DFT results

formula	space group	theory	remark	alloy formation enthalpy from the R-3m parent compounds Hf4CN3 and Zr4CN3 [meV atom⁻¹]
monoclinic Hf3Zr5C2N6	Pm, #6	LDA	doubtful: it includes the strain energy of another functional's geometry	6.014